Task: estimate the HSE06 result for Cd on Ga's site next to interstitial H in wurtzite GaN [P63mc] (in its lowest form at each charge) (remark: not checked against measurements).
Answer: lowest eigenvalue of the elastic dipole tensor in charge state 0 (positive for lattice expansion) 10.9 eV, P2 (q = 0), elastic dipole tensor eigenvalue with P1 ≤ P2 ≤ P3 (positive for expansion) 15.1 eV and largest principal value of the elastic dipole tensor in charge state 0 (positive for lattice expansion) 15.3 eV

Task: estimate the DD-r2SCAN result for Ca_Al-V_N in wurtzite aluminum nitride (lowest formation energy configuration for each q) (remark: not checked against measurements).
Answer: algebraically smallest eigenvalue of Pij, the elastic dipole tensor, in the +2 charge state with EF at the valence-band edge (positive if the crystal expands) 13.7 eV, middle eigenvalue of the elastic dipole tensor, charge state +2, EF at the valence band maximum (positive for lattice expansion) 14.0 eV and largest principal value of the elastic dipole tensor in charge state +2 with the Fermi level at the VBM (positive for lattice expansion) 24.1 eV

Task: estimate the HSE06 result for S on P's site next to a vacancy of P in zinc-blende InP [F-43m] (in the lowest form on its migration path) (remark: the pair may not be bound; the same calculation in r2SCAN missed its lab check).
Answer: algebraically smallest eigenvalue of Pij, the elastic dipole tensor, in the +2 charge state with EF at the valence-band edge (positive if the crystal expands) -6.3 eV, middle eigenvalue of the elastic dipole tensor, charge state +2, EF at the valence band maximum (positive for lattice expansion) 0.4 eV and largest principal value of the elastic dipole tensor in charge state +2 with the Fermi level at the VBM (positive for lattice expansion) 2.6 eV

Q: What does r2SCAN give for S_O-Y_Hf in monoclinic hafnium oxide [P2_1/c] (lowest formation energy configuration for each q) (remark: not checked against measurements)?
A: The algebraically smallest eigenvalue of Pij, the elastic dipole tensor, in the +1 charge state with EF at the valence-band edge (positive if the crystal expands) is 15.4 eV, the middle eigenvalue of the elastic dipole tensor, charge state +1, EF at the valence band maximum (positive for lattice expansion) is 21.5 eV and the largest principal value of the elastic dipole tensor in charge state +1 with the Fermi level at the VBM (positive for lattice expansion) is 28.4 eV.

Task: estimate the r2SCAN result for Zn_Ga-Ga_i in β-gallium oxide [C2/m] (lowest formation energy configuration for each q) (remark: not checked against measurements).
Answer: algebraically smallest eigenvalue of Pij, the elastic dipole tensor, in the +2 charge state with EF at the valence-band edge (positive if the crystal expands) 9.9 eV, middle eigenvalue of the elastic dipole tensor, charge state +2, EF at the valence band maximum (positive for lattice expansion) 17.1 eV and largest principal value of the elastic dipole tensor in charge state +2 with the Fermi level at the VBM (positive for lattice expansion) 22.5 eV

Task: estimate the HSE06 result for Nb on Ge's site in rutile GeO2 [P42/mnm] (in its lowest form at each charge) (remark: the supercell may bias an open shell's anisotropy; not checked against measurements).
Answer: lowest eigenvalue of the elastic dipole tensor in charge state 0 (positive for lattice expansion) 7.2 eV, P2 (q = 0), elastic dipole tensor eigenvalue with P1 ≤ P2 ≤ P3 (positive for expansion) 14.0 eV and largest principal value of the elastic dipole tensor in charge state 0 (positive for lattice expansion) 20.6 eV

Q: What does r2SCAN give for B on C's site next to a vacancy of C in rock-salt TaC [Fm-3m] (in the lowest form on its migration path) (remark: a rival form or path lies close; not checked against measurements)?
A: The lowest principal elastic dipole moment (positive sign: defect expands the lattice) is 0.4 eV, the second-largest principal component of the elastic dipole tensor (positive if the defect expands the lattice) is 0.5 eV and the largest eigenvalue of the defect force-dipole tensor (positive when the defect expands the lattice) is 0.5 eV.

Task: estimate the HSE06 result for F_O-Y_Hf in ordered Hf0.5Zr0.5O2 [Pc] (ordered alloy, ground-state structure in each charge state) (remark: not checked against measurements).
Answer: algebraically smallest eigenvalue of Pij, the elastic dipole tensor, in the -2 charge state with EF at the valence-band edge (positive if the crystal expands) 7.3 eV, middle eigenvalue of the elastic dipole tensor, charge state -2, EF at the valence band maximum (positive for lattice expansion) 16.0 eV and largest principal value of the elastic dipole tensor in charge state -2 with the Fermi level at the VBM (positive for lattice expansion) 24.2 eV

Q: What does r2SCAN give for Bi_Ge-H_i in diamond-cubic germanium (lowest formation energy configuration for each q)?
A: The lowest eigenvalue of the elastic dipole tensor in charge state 0 (positive for lattice expansion) is 7.9 eV, the P2 (q = 0), elastic dipole tensor eigenvalue with P1 ≤ P2 ≤ P3 (positive for expansion) is 7.9 eV and the largest principal value of the elastic dipole tensor in charge state 0 (positive for lattice expansion) is 10.6 eV.

Task: estimate the PBEsol result for Br_i in CaF2 (calcium fluoride) [Fm-3m] (at the lowest point of the migration energy curve) (remark: not checked against measurements).
Answer: algebraically smallest eigenvalue of Pij, the elastic dipole tensor, in the +1 charge state with EF at the valence-band edge (positive if the crystal expands) 9.7 eV, middle eigenvalue of the elastic dipole tensor, charge state +1, EF at the valence band maximum (positive for lattice expansion) 21.4 eV and largest principal value of the elastic dipole tensor in charge state +1 with the Fermi level at the VBM (positive for lattice expansion) 23.3 eV

Q: What does DD-r2SCAN give for F_O-Sr_Zr in m-zirconia (lowest formation energy configuration for each q) (remark: not checked against measurements)?
A: The algebraically smallest eigenvalue of Pij, the elastic dipole tensor, in the -1 charge state with EF at the valence-band edge (positive if the crystal expands) is 11.3 eV, the middle eigenvalue of the elastic dipole tensor, charge state -1, EF at the valence band maximum (positive for lattice expansion) is 15.8 eV and the largest principal value of the elastic dipole tensor in charge state -1 with the Fermi level at the VBM (positive for lattice expansion) is 23.4 eV.

Task: estimate the r2SCAN result for Cd_Ga-V_P in zincblende gallium phosphide [F-43m] (lowest formation energy configuration for each q) (remark: not checked against measurements).
Answer: lowest eigenvalue of the elastic dipole tensor in charge state 0 (positive for lattice expansion) -10.0 eV, P2 (q = 0), elastic dipole tensor eigenvalue with P1 ≤ P2 ≤ P3 (positive for expansion) -3.4 eV and largest principal value of the elastic dipole tensor in charge state 0 (positive for lattice expansion) -3.4 eV

Q: What does HSE06 give for Ca_La in rhombohedral perovskite lanthanum aluminate (lowest formation energy configuration for each q) (remark: rough, as the host's stress is far from linear; the supercell may bias an open shell's anisotropy; not checked against measurements)?
A: The algebraically smallest eigenvalue of Pij, the elastic dipole tensor, in the +1 charge state with EF at the valence-band edge (positive if the crystal expands) is -13.3 eV, the middle eigenvalue of the elastic dipole tensor, charge state +1, EF at the valence band maximum (positive for lattice expansion) is 1.9 eV and the largest principal value of the elastic dipole tensor in charge state +1 with the Fermi level at the VBM (positive for lattice expansion) is 6.8 eV.

Q: What does DD-r2SCAN give for As_Si-Te_Si in diamond cubic silicon [Fd-3m] (lowest formation energy configuration for each q) (remark: the pair may not be bound)?
A: The algebraically smallest eigenvalue of Pij, the elastic dipole tensor, in the +2 charge state with EF at the valence-band edge (positive if the crystal expands) is 8.1 eV, the middle eigenvalue of the elastic dipole tensor, charge state +2, EF at the valence band maximum (positive for lattice expansion) is 8.1 eV and the largest principal value of the elastic dipole tensor in charge state +2 with the Fermi level at the VBM (positive for lattice expansion) is 16.2 eV.

Q: What does PBEsol give for Pd_Zr in rocksalt zirconium nitride [Fm-3m] (remark: not checked against measurements)?
A: The lowest principal elastic dipole moment (positive sign: defect expands the lattice) is 2.3 eV, the second-largest principal component of the elastic dipole tensor (positive if the defect expands the lattice) is 3.3 eV and the largest eigenvalue of the defect force-dipole tensor (positive when the defect expands the lattice) is 6.1 eV.

Task: estimate the HSEsol result for La_Zr-Y_Zr in zircon (ZrSiO4) (lowest formation energy configuration for each q) (remark: the supercell may bias an open shell's anisotropy; not checked against measurements).
Answer: algebraically smallest eigenvalue of Pij, the elastic dipole tensor, in the -1 charge state with EF at the valence-band edge (positive if the crystal expands) 33.1 eV, middle eigenvalue of the elastic dipole tensor, charge state -1, EF at the valence band maximum (positive for lattice expansion) 36.4 eV and largest principal value of the elastic dipole tensor in charge state -1 with the Fermi level at the VBM (positive for lattice expansion) 41.6 eV